Calculated properties

When orthorhombic Sr2Cu5Zn5 [Pmmm, orthorhombic] is calculated with r2SCAN, the states at the Fermi level is 0.42 per eV per atom. When monoclinic FeNi2 [C2/m, monoclinic] is calculated with r2SCAN, the states at the Fermi level is 0.77 per eV per atom. When orthorhombic BaPdSn4 [Cmcm, orthorhombic] is calculated with r2SCAN, the states at the Fermi level is 0.47 per eV per atom. We ran r2SCAN on Y5HfRh6 [Immm] and found that its states at the Fermi level is 0.52 per eV per atom. When cubic Mn3Fe2 [P4_132, cubic] is calculated with r2SCAN, the states at the Fermi level is 0.83 per eV per atom. We ran r2SCAN on C14 Laves phase YTc2 and found that its states at the Fermi level is 1.14 per eV per atom. When hexagonal NdAgSn [P6_3mc, hexagonal] is calculated with r2SCAN, the states at the Fermi level is 0.13 per eV per atom. When tetragonal Ba2Sr4Sb3F2 [I4/mmm, tetragonal] is calculated with r2SCAN+rVV10, the states at the Fermi level is 0.58 per eV per atom. When tetragonal Hf5NbZn4 [P4/mmm, tetragonal] is calculated with r2SCAN, the states at the Fermi level is 0.67 per eV per atom. When cubic Sc11Ru4 [Fm-3m, cubic] is calculated with r2SCAN, the states at the Fermi level is 0.45 per eV per atom. When monoclinic MnNi3Cu [C2, monoclinic] is calculated with r2SCAN, the states at the Fermi level is 0.81 per eV per atom. When rhombohedral Rb3Pu3SnSe8 [R-3m, rhombohedral] is calculated with r2SCAN+rVV10, the states at the Fermi level is 0.55 per eV per atom. When La5Ge2As [I4/mcm] is calculated with r2SCAN, the states at the Fermi level is 0.64 per eV per atom. When orthorhombic Sc3CrC4 [Immm, orthorhombic] is calculated with r2SCAN, the states at the Fermi level is 0.071 per eV per atom. When TaP [P-6m2] is calculated with r2SCAN, the states at the Fermi level is 0.14 per eV per atom. When orthorhombic Sc2PdS [Cmcm, orthorhombic] is calculated with r2SCAN, the states at the Fermi level is 0.49 per eV per atom. When orthorhombic La2ZnGe3 [Pmm2, orthorhombic] is calculated with r2SCAN, the states at the Fermi level is 0.31 per eV per atom. We ran r2SCAN on Pt3Ge [C2/m] and found that its states at the Fermi level is 0.18 per eV per atom. When Pd12Bi3Sb [P4/mmm] is calculated with r2SCAN, the states at the Fermi level is 0.92 per eV per atom. We ran r2SCAN on orthorhombic Ca3RhSi3 [Cmcm, orthorhombic] and found that its states at the Fermi level is 0.47 per eV per atom. When LaRuPF [P4/nmm] is calculated with r2SCAN, the states at the Fermi level is 0.54 per eV per atom. We ran r2SCAN on orthorhombic PrIrGe [Pnma, orthorhombic] and found that its states at the Fermi level is 0.37 per eV per atom. When rhombohedral K4NaPa3Se8 [R-3m, rhombohedral] is calculated with r2SCAN+rVV10, the states at the Fermi level is 0.39 per eV per atom. When tetragonal BaCo2GeP [I4mm, tetragonal] is calculated with r2SCAN, the states at the Fermi level is 0.41 per eV per atom.